GGA-PBE predicts that Li3PS4 [I-42m] (+1.5% biaxial strain in the (110) plane) has a volume of 20.2 Å³ per atom.
PBE+U gives the strontium niobium vanadium oxide SrNb₂V₂O₁₁ [R3̄m] a volume of 15.7 Å³ per atom.
GGA-PBEsol gives MoSi₂C₃ [P6₃mc] a volume of 11.1 Å³ per atom.
GGA-PBE gives the lead titanium bismuth oxide Pb₂TiBiO₆ [Fm3̄m] (pressurized to 4 GPa) a volume of 14.3 Å³ per atom.
GFN1-xTB (tight binding) predicts that NbW3S8 [Pmm2] (-1.2% uniaxial strain along [001]) has a volume of 16.7 Å³ per atom.
GGA-PBE gives ordered Si₁.₅Ge₀.₅Ga [F222] a volume of 17.3 Å³ per atom.
EAM (force field) predicts that intermetallic CoPt₃Cu₂ [P3m1] ((112̄0) plane strained biaxially by -1.5%) has a volume of 12.9 Å³ per atom.
GGA-PBEsol gives ordered Mg₀.₅Zn₀.₅O [Pmc2₁] (+2% [100] uniaxial strain) a volume of 11.9 Å³ per atom.